DFT results

[r2SCAN] wurtzite MgO, neutral copper in an interstitial position, 36-atom cell: maximum host-atom displacement Δr_max = 0.152 Å
[PBE] rhombohedral GaF3 in R-3c, neutral copper in an interstitial position, 32-atom cell: maximum host-atom displacement Δr_max = 0.152 Å
[PBEsol] trigonal InGaNAs in P3m1, neutral indium antisite on the gallium site (next to 1 N), 32-atom cell: maximum host-atom displacement Δr_max = 0.166 Å
[PBEsol] novgorodovaite (CaCH2O3Cl), neutral carbon monovacancy, 32-atom cell: maximum host-atom displacement Δr_max = 1.242 Å
[PBEsol] wurtzite ZnS, neutral oxygen in an interstitial position, 36-atom cell: maximum host-atom displacement Δr_max = 0.454 Å
[PBE+D3(BJ)] hexagonal WSSe in P-6m2, neutral selenium self-interstitial, 24-atom cell (remark: doubtful: the cells may differ in a second way, such as a distortion that only some of them made, so their differences needn't come from the stated change): maximum host-atom displacement Δr_max = 0.963 Å
[r2SCAN] tetragonal ZrAl3, neutral carbon in an interstitial position, 40-atom cell: maximum host-atom displacement Δr_max = 0.156 Å
[PBE] rhombohedral Fe2S3 in R-3c, neutral hydrogen in an interstitial position, 30-atom cell: maximum host-atom displacement Δr_max = 0.219 Å
[PBEsol] orthorhombic ZrNbN2 in Pmma, neutral carbon in an interstitial position, 32-atom cell: maximum host-atom displacement Δr_max = 0.662 Å
[PBEsol] rock-salt MgSe, neutral magnesium self-interstitial, 32-atom cell: maximum host-atom displacement Δr_max = 0.441 Å
[rev-vdW-DF2] hexagonal TaMoTe4 in P-6m2, neutral oxygen in an interstitial position, 24-atom cell: maximum host-atom displacement Δr_max = 0.202 Å
[PBEsol] hcp Pd, neutral hydrogen in an interstitial position, 36-atom cell: maximum host-atom displacement Δr_max = 0.026 Å
[PBE+D3(BJ)] WSe2 in P63/mmc, neutral W interstitial, under -3% of biaxial strain in the (0001) plane, 24-atom cell: maximum host-atom displacement Δr_max = 1.020 Å
[PBE] tetragonal Ca3PbF8 in P4/mmm, neutral fluorine self-interstitial, 24-atom cell: maximum host-atom displacement Δr_max = 1.403 Å
[PBEsol] AlBP2 in P-4m2, neutral B interstitial, 32-atom cell: maximum host-atom displacement Δr_max = 0.774 Å
[PBE] trigonal Na3ClI2 in P-3m1, neutral sodium self-interstitial, 24-atom cell: maximum host-atom displacement Δr_max = 0.457 Å
[r2SCAN] monoclinic Ga4Al2As5N in Pm, neutral aluminum monovacancy (next to 1 N), 24-atom cell: maximum host-atom displacement Δr_max = 0.733 Å
[PBE] Ga2AlAs3 in Imm2, neutral Ga interstitial, 30-atom cell: maximum host-atom displacement Δr_max = 0.210 Å
[r2SCAN] 6R-CaSi2 in R-3m, neutral carbon in an interstitial position, 24-atom cell: maximum host-atom displacement Δr_max = 0.643 Å
[PBE] tetragonal ordered Sn0.2Si0.8C in I-4m2, neutral tin self-interstitial, 50-atom cell: maximum host-atom displacement Δr_max = 1.569 Å
[PBE] orthorhombic ordered Sn0.75Si0.25O2 in Cmmm, neutral oxygen monovacancy (next to 1 Si), 24-atom cell: maximum host-atom displacement Δr_max = 0.644 Å
[PBEsol] Al2S3 in R-3c, neutral H interstitial, 40-atom cell: maximum host-atom displacement Δr_max = 0.175 Å
[PBE] AgAl in Pmmn, neutral H interstitial, under -1.2% of biaxial strain in the (010) plane, 32-atom cell: maximum host-atom displacement Δr_max = 0.191 Å
[r2SCAN] tetragonal ordered Sn0.1Si0.4Ge0.5 in I-4m2, neutral fluorine in an interstitial position, 30-atom cell: maximum host-atom displacement Δr_max = 0.073 Å
[rev-vdW-DF2] rhombohedral SnSb2Te4 in R-3m, neutral tin self-interstitial, 28-atom cell: maximum host-atom displacement Δr_max = 0.299 Å
[PBEsol] rutile VO2, neutral nitrogen in an interstitial position, 24-atom cell: maximum host-atom displacement Δr_max = 0.734 Å
[PBE] kagome FeGe, neutral carbon in an interstitial position, 36-atom cell: maximum host-atom displacement Δr_max = 1.092 Å
[r2SCAN] stage-1 LiC6, neutral oxygen in an interstitial position, 42-atom cell: maximum host-atom displacement Δr_max = 0.749 Å
[r2SCAN] hexagonal WTiC2 in P-6m2, neutral titanium self-interstitial, 32-atom cell: maximum host-atom displacement Δr_max = 0.141 Å
[PBEsol] monoclinic InGaAl4N6 in Cm, neutral hydrogen in an interstitial position, 36-atom cell: maximum host-atom displacement Δr_max = 0.396 Å
[PBE+D3(BJ)] trigonal ordered In0.5Ga0.5Se0.75Te0.25 in P3m1, neutral tellurium self-interstitial, 32-atom cell: maximum host-atom displacement Δr_max = 3.209 Å
[PBE] Ga4As3N in P-43m, neutral Ga vacancy, 32-atom cell: maximum host-atom displacement Δr_max = 0.382 Å